{"compound": "gaseous SiCl3(OH)⁻", "system": "doublet, anion of: trichloro(hydroxy)silane", "method": "ωB97X-D3(BJ)", "shortest Si-Cl distance (center to ligand) [Å]": 2.126, "longest Si-Cl distance (center to ligand) [Å]": 2.336, "Si-O distance [Å]": 1.668, "smallest Cl-Si-Cl angle [degrees]": 97, "largest Cl-Si-Cl angle [degrees]": 160, "smallest Cl-Si-O angle [degrees]": 92}
{"compound": "hydroxylated monoclinic HfO₂(-111) (2.3 terminal OH nm⁻², 2.3 bridging OH nm⁻²)", "system": "etch step *Hf + *OH + HF(g) → *Hf-F + H2O(g) (HF turning OH into H2O), 1.31 nm² surface cell", "method": "ωB97M-V//r²SCAN+rVV10", "remark": "not checked against measurements", "adsorption energy before reaction (negative if bound) [eV]": -0.58, "reaction energy (from the separated reactants to the separated products) [eV]": -0.41, "reaction energy (from the separated reactants to the separated products, at the best site found) [eV]": -0.53, "reaction energy (from the separated reactants to the adsorbed products, before desorption) [eV]": -1.57}
{"compound": "gas-phase fragmentation of the SbF₂Cl⁻ anion to SbF₂⁻ and atomic chlorine", "method": "ωB97M-V//ωB97X-D3(BJ)", "remark": "not checked against measurements", "dissociation energy at 0 K [eV]": 3.63}
{"compound": "gas-phase dissociative ionization e⁻ + Ru(dmbd)(CO)2 → Ru(dmbd)(CO)⁺ + CO + 2 e⁻", "system": "dmbd: 2,3-dimethylbutadiene", "method": "PBE0-D3(BJ)//ωB97X-D3(BJ)", "remark": "not checked against measurements", "thermochemical threshold energy at 0 K [eV]": 8.70}
{"compound": "bare (100) face of TiN", "system": "surface Ti atom (bonded to 5 N, and to O of the adsorbate; 0.1 Å below the adsorbate-free surface's top heavy atom) beside intact adsorbed AlMe2(OiPr), adsorbed at an areal density of 0.86/nm²", "method": "r²SCAN on r²SCAN+rVV10 geometries", "Bader charge of Ti (ground state) [e]": 1.89, "Bader charge of Ti (with the core hole, counting its charge) [e]": 1.51}
{"compound": "SiCl4 adsorbed on β-Si3N4(0001) with 6.0 Si-H and 6.0 NH per nm²", "system": "coverage 0.67 per nm², intact", "method": "r²SCAN+rVV10", "shortest nonbonded distance from adsorbate Cl to surface H [Å]": 2.77, "largest change in Si-Cl bond length on adsorption [Å]": 0.015}
{"compound": "the (11-29)[1-100] symmetric tilt grain boundary in hcp Ru", "method": "DFT-PBEsol", "remark": "the same calculation in r2SCAN missed its lab check", "grain boundary energy [J/m²]": 2.294}
{"compound": "reaction CH3C(CH2)CH2* → tmm* + H* on Ru/Si-terminated CsCl-type RuSi(110)", "system": "tmm: trimethylenemethane", "method": "harmonic transition-state theory on RPBE//rev-vdW-DF2", "log10 of the forward rate constant in s⁻¹ (200 °C)": 0.7, "log10 of the forward rate constant in s⁻¹ (300 °C)": 2.8, "log10 of the forward rate constant in s⁻¹ (400 °C)": 4.2, "log10 of the backward rate constant in s⁻¹ (300 °C, per site at unit coverages)": 7.1}
{"compound": "unsupported (011) nanosheet comprising 8 cationic layers of m-ZrO₂ (P21/c)", "system": "1 O removed per 38 Å² of each surface, with 2 Cl added in place of each", "method": "one-shot HSE06 on r²SCAN+rVV10 orbitals and geometries", "remark": "this method missed its lab check; the k-mesh can miss a band edge", "ionisation energy (from the bulk band edge, mean of both faces) [eV]": 9.47}
{"compound": "chlorine-terminated rutile TiO₂ (110) facet with 2.6 bridging and 2.6 singly coordinated Cl per nm²", "system": "etch step *TiCl2 + HCl(g) → *TiCl2-Cl + H (on 1 O) (HCl splitting its H-Cl bond), initial bond lengths of one Ti at the site: Ti–O 1.83, 1.84, 1.96, 2.01 Å and Ti–Cl 2.47, 2.50 Å, 1.15 nm² cell", "method": "r²SCAN+rVV10", "remark": "includes the strain of a crowded layer; sensitive to the slab's thickness; the saddle covers only a later part of the step", "Bader charge of the reacting Ti atom at the transition state [e]": 2.26, "Bader charge of the reacting O atom at the transition state [e]": -1.25, "Bader charge of the reacting Cl atom at the transition state [e]": -0.43, "Bader charge of the reacting H atom at the transition state [e]": 0.43}
{"compound": "clean W(110)", "system": "C atom (bonded to H, N and C, and to W of the surface; one of 2 alike) of intact adsorbed imidazole, adsorbed at an areal density of 0.88/nm²", "method": "r²SCAN ΔSCF on r²SCAN+rVV10 geometries", "remark": "not checked against measurements", "core-level C 1s binding-energy shift (relative to C bonded to H, C and N in gaseous imidazole, 1.37 and 1.37 Å from its heavy neighbours, after adding the adsorbate-free surface's work function) [eV]": -1.26, "initial-state part of the C 1s shift (relative to C bonded to H, C and N in gaseous imidazole, 1.37 and 1.37 Å from its heavy neighbours, after adding the adsorbate-free surface's work function) [eV]": 2.11, "final-state (screening) part of the C 1s shift (relative to C bonded to H, C and N in gaseous imidazole, 1.37 and 1.37 Å from its heavy neighbours, after adding the adsorbate-free surface's work function) [eV]": -3.37}
{"compound": "Cu(acac)2 adsorbed on α-cristobalite SiO2(101) with 4.9 single silanols per nm²", "system": "0.61 intact molecules per nm²", "method": "HSE06-D3//r²SCAN+rVV10", "remark": "the same calculation in r2SCAN+rVV10 missed its lab check", "adsorption energy (negative if bound) [eV]": -1.73}